First-principles data

1. C5H4 (space group P2_1/m): HSE06 computed least direct gap 5.12 eV
2. Cs2CuFeCl6 (space group I4/mmm): r²SCAN+U+rVV10 computed least direct gap 0.77 eV
3. MgScZrN3 (space group R3m): HSE06 computed least direct gap 3.31 eV, computed band gap with spin-orbit coupling 2.46 eV
4. Be3SiB2 (space group P4_2/nmc): HSE06 computed least direct gap 0.94 eV
5. LiCaNdF6 (space group P3): r²SCAN0 (remark: 4f levels left out) computed least direct gap 11.65 eV
6. K2Ga2Te3 (space group R32): r²SCANh computed least direct gap 1.99 eV, computed band gap with spin-orbit coupling 1.86 eV, density 4.12 g/cm³, energy above competing phases 13 meV/atom
7. V2MoO5 (space group Cmcm): r²SCAN+U computed least direct gap 0.29 eV
8. PdNbO4 (space group P2_1/c): r2SCAN computed least direct gap 0.66 eV
9. Ag2VO(P2O7) (space group P2_1/c): r²SCAN+U computed least direct gap 2.05 eV
10. LiZn2AlTe4 (space group I-42m): HSE06 computed least direct gap 2.62 eV
11. CuNbO3(CO2) (space group P-1), no spin: r²SCAN+rVV10 computed least direct gap 1.01 eV
12. LiOH·H2O (space group C2/m): HSE06 computed least direct gap 6.97 eV